Calculated properties

4H-SiC (P63mc), F on C's site, 4H polytype, hexagonal (h) C site, charge -1, F relaxed off the site
functional: r²SCAN + T-matrix
remark: not checked against measurements; the defect's scattering is probably a little low; a weak resonance can come from the cell's size
frequency of resonant phonon scattering: 4.7 THz